formula & symmetry & system & method & remark & result \\
\hline
orthorhombic ordered InAs₀.₅Sb₀.₅ (110) surface & Pmc2₁ & 15.4 Å thick & r2SCAN+SOC & doubtful: it includes the strain energy of another functional's geometry & γ_surf 0.45 J m⁻² \\
hexagonal Pd5 Pt1 (112̄0) surface & P6̄m2 & 6.8 Å thick & DFT (r2SCAN) & - & mean NN distance 2.632 Å; slab thickness between the outermost nuclei 5.321 Å; shortest nearest-neighbor distance 2.545 Å \\
GaAl2AsSb2 & Cm & (010) surface, 4.2 Å film & PET-OMat-S (machine-learned potential) & - & γ_surf 0.45 J m⁻² \\
monoclinic Gd1 K1 O3 Pd1 (100) surface & C2/m & 18.8 Å thick & DFT (r2SCAN) & - & largest single-site spin moment (m_max) 6.748 μB \\